Calculated properties

Cs2SbTl (010) surface in P2_1/m, No. 11, 7.1 Å thin film; rSCAN; ionization energy: 2.4 eV
Ge2PtS2Te2, neutral Pt vacancy in a sheet, 35-atom cell; DFT (r2SCAN); ionization energy: 6.0 eV
Cl2CuK (11-20) surface in R-3m, No. 166, 9.7 Å thin film; PBEsol+D3(BJ); ionization energy: 5.3 eV
Cs2SnTe4Zn2 (010) surface in C2/m, No. 12, 6.7 Å thin film; hybrid DFT (HSE06); ionization energy: 3.3 eV
BaMgSi (010) surface in Pnma, No. 62, 9.5 Å thin film; DFT (LDA); ionization energy: 3.1 eV
Rb2NaNiF6 in Fm-3m, (110) surface, 11.8 Å film; r2SCAN+rVV10; ionization energy: 6.2 eV
Mg3O8V2 (0001) surface in R-3m, No. 166, 4.6 Å thin film; DFT (r2SCAN); ionization energy: 4.1 eV
Bi3S6Sb (110) surface in Cmc2_1, No. 36, 8.5 Å thin film; r2SCAN+D3(BJ); ionization energy: 5.4 eV